With PBEsol, we obtain for BaSr2Au3In9 (space group Fmm2) a density of electronic states g(E) within roughly 0.4 eV on either side of the Fermi level of 0.404 states/eV per atom and a ΔH$_{mix}$ relative to BaAuIn$_{3}$ (I4mm) and SrAuIn$_{3}$ (I4mm) of 2.092 meV/atom.
Calculations on Cr substituting for Mo (site 2 of 2) in TiMoC (space group R3m) (1 in 8) with r²SCAN yield a density of electronic states g(E) within roughly 0.4 eV on either side of the Fermi level of 0.709 states/eV per atom.
Calculations on PdSn$_{2}$Zr$_{6}$ (space group P31m, no. 157) with HSE06 yield a density of electronic states g(E) within roughly 0.4 eV on either side of the Fermi level of 0.685 states/eV per atom.
Calculations on neutral Co on the Ni site in CuCoNiS4 (space group Imma, #74) (28 atoms/cell) with OFR2 yield a density of electronic states g(E) within roughly 0.4 eV on either side of the Fermi level of 0.430 states/eV per atom.
Calculations on a neutral Pt-on-Y antisite in CaYPt2 (space group P4/mmm) (32-atom cell) with r²SCAN+SOC yield a density of electronic states g(E) within roughly 0.4 eV on either side of the Fermi level of 0.389 states/eV per atom.
With r²SCAN, we obtain for a neutral Ba vacancy in Ba2Pt3PdGe4 (space group P-4m2) (30-atom cell) a density of electronic states g(E) within roughly 0.4 eV on either side of the Fermi level of 0.507 states/eV per atom.
Calculations on CrV$_{5}$ (space group P6$_{3}$/mmc, no. 194) with r²SCAN+rVV10 yield a density of electronic states g(E) within roughly 0.4 eV on either side of the Fermi level of 0.619 states/eV per atom.
Calculations on AuNVZr$_{2}$ (space group P4/mmm, no. 123) with SOGGA yield a density of electronic states g(E) within roughly 0.4 eV on either side of the Fermi level of 0.736 states/eV per atom.